Computed values

At the HSE level, monoclinic strontium metaniobate shows a ΔE_f of -2.97 eV/atom.
According to r2SCAN+U, with HSE06's ε∞, CuV2O6 (P-1) has a highest phonon frequency at Γ with the non-analytical term correction of 1018 cm^-1.
At the phonons at Γ and the response to a field (r2SCAN+rVV10) level, O1 Sb3 Sr3 Ta1 (Pnma) (temperature: 600, carriers: holes, doping: 19) shows an ε_s (AMSET input) of 12.9 and an effective polar optical phonon energy ħω_po of 20 meV.
At the HSE level, sulvanite Cu3NbTe4 shows a calculated direct gap E_g^dir of 2.03 eV.
At the an independent-particle absorption spectrum (r2SCAN, shifted to HSE06's gap) level, Ba3SeO6 (R-3) (gap: HSE06, wavelength: 198, thickness: 500) shows a calculated offset of the absorption edge above E_g of 0.54 eV, an index of refraction at 198 nm of 2.32 and a birefringence Δn at 198 nm of 0.076.
According to r2SCAN, without spin-orbit coupling, over all directions, As2 Ca1 O6 (P-31m) has an electron effective mass of 0.49 m0.
At the HSE level, Nd2MgSnO6 (neodymium magnesium tin oxide) (P21/c) shows a mass density of 6.95 g cm⁻³ and an energy above the convex hull of competing phases of 8 meV atom⁻¹.
At the phonons at Γ and the response to a field (r2SCAN+rVV10) level, Se3 Si1 Tl2 (P-1) shows an ε_s (AMSET input) of 19.5 and an effective polar optical phonon energy ħω_po of 12 meV.